Computed values

* orthorhombic Ti2O3F (Pnnm, no. 58): r2SCAN+U ΔHf -3.3 eV per atom